Computed values

Compound & Symmetry & Case & Method & Remark & Result \\
\hline
MgCd4Se5 & - & film, in (010) orientation,, roughly 9 Å in thickness, a {110} face of the cubic parent, outermost selenium substituted with sulfur & hybrid DFT (HSE06) & - & theoretical band gap 2.6 eV \\
Hf3TaFe4 & P4/mmm & - & PET-OMat-S (machine-learned potential) & - & volume 15 Å³/atom \\
Ba4PoI4 & C2/m & - & hybrid DFT (HSE06) & doubtful: it includes the strain energy of another functional's geometry & formation energy -1.8 eV/atom \\
CdZn3O4 & Pmn21 & Cu substituting for Cd, 1 in 4 & hybrid DFT (HSE06) & - & substitution energy 1.4 eV \\
Cs2AgPbBr6 & I4/m & - & DFT (r2SCAN) & - & volume 36 Å³/atom \\
TiTaAl & - & (10-10) film, about 8 Å thick, with Ga for the outermost Al & DFT-PBEsol & - & density of states within about 0.2 eV of the Fermi level 0.928 states/eV per atom \\
MgHfNiZn(110) slab & F-43m & 4.4 Å thick & HISS+SOC & - & theoretical band gap 0.0 eV \\
BaMg2FeH8(10-10) slab & P-3m1 & 3.9 Å thick & HISS & doubtful: it includes the strain energy of another functional's geometry & surface energy 0.5 J/m2 \\
Sn4SSe7 & Cm & sheet, 1 layer & rVV10 & - & hole mass (harmonic mean over directions) 0.370 m_e \\
TaNi3Pd3Al & Fmm2 & - & DFT (r2SCAN) & - & mean distance from Ni to its 12 nearest neighbours 2.654 Å \\
PdNi2Al3(101) slab & P4/mmm & 8.3 Å thick & HISS & doubtful: it includes the strain energy of another functional's geometry & surface energy 2.2 J/m2 \\
ThPtIn & P-62m & (10-10) surface, 13.0 Å film & DFT (r2SCAN) & - & theoretical band gap 0.0 eV \\